First-principles data

Sn2Si7C [R3m], (11-20) surface, 3.8 Å film by LDA => workfunction 4.8 eV
La8P4SeS2 [C2/m, No. 12] by PET-OMat-S (machine-learned potential) => K0 64 GPa